formula & symmetry & case & theory & remark & result \\
\hline
monoclinic TiMoS$_{4}$ & Pm & - & PBE+D3(BJ) & - & average layer-to-layer distance 5.765 angstrom \\
monoclinic Ga$_{2}$Al$_{2}$GeO$_{8}$ & C2/m & - & PBEsol & - & E$_{form}$ -2.35 eV per atom \\
trigonal CdZn$_{2}$O$_{3}$ & P3m1 & N$_{\mathrm{O}}$ center (next to 4 Zn), 16.7% N doping & LDA & doubtful & total spin moment per cell 0.250 Bohr magnetons; maximum local spin moment 0.137 Bohr magnetons \\
trigonal In$_{3}$GaTeSe$_{3}$ & P3m1 & Sb$_{\mathrm{Te}}$ center, sublattice concentration 1/4 & LDA & doubtful & total spin moment per cell 0.412 Bohr magnetons; maximum local spin moment 0.062 Bohr magnetons \\
hexagonal LaPd$_{2}$Zn & P6$_{3}$/mmc & V$_{\mathrm{Zn}}^{0}$ center, 32-atom host supercell & PBE & - & density of states within about 0.4 eV of the Fermi energy 0.459 states/eV per atom \\
monoclinic Au$_{3}$CuSn$_{4}$(100) surface & C2/m & 5.4 Å thin film & PBEsol & - & workfunction 4.60 eV \\
CoIr2 & P-3m1 & - & RPBE & doubtful & net magnetization 0.51 μ_B/atom \\
tetragonal ordered PbS$_{0.5}$Se$_{0.5}$(100) surface & P4/nmm & 6.4 Å thin film & TPSS & doubtful: it includes the strain energy of another functional's geometry & surface energy per unit area 0.44 J/m^2 \\
tetragonal InBi(100) surface & P4/nmm & 12.4 Å thin film & PBE & - & ⟨d$_{NN}$⟩ 3.225 angstrom; slab thickness d between the centres of the outermost atoms 9.949 angstrom; separation of the closest pair of atoms 3.173 angstrom \\
monoclinic CoNiGeSi & P2$_{1}$ & - & SevenNet-l3i5 (machine-learned potential) & without LO-TO splitting & ω$_{max}$(Γ) 386 1/cm \\
HfTiO4 & P2/c & (001) surface, 5.1 Å film & PBEsol & - & surface energy per unit area 1.17 J/m^2 \\
Hf2S & P63/mmc & (10-10) surface, 11.7 Å film & PBE & - & ⟨d$_{NN}$⟩ 2.590 angstrom; slab thickness d between the centres of the outermost atoms 10.54 angstrom; separation of the closest pair of atoms 2.529 angstrom \\
trigonal HfTiS$_{3}$Se & P3m1 & V$_{\mathrm{S}}^{0}$ center (site 2 of 3), 24-atom host supercell & PBE & doubtful & total spin moment per cell 0.183 Bohr magnetons; maximum local spin moment 0.061 Bohr magnetons \\
4H-Ge(0001) surface & - & film thickness: 6.7 Å, termination: H & HSEsol & - & calculated energy gap 1.44 eV \\
tetragonal ScNbO$_{4}$ & I4$_{1}$/a & - & r2SCAN & - & electron effective mass m* 1.84 mₑ \\
orthorhombic CoNiB(010) surface & Ima2 & 7.4 Å thin film & PBEsol & - & ⟨d$_{NN}$⟩ 1.991 angstrom; slab thickness d between the centres of the outermost atoms 6.390 angstrom; separation of the closest pair of atoms 1.913 angstrom \\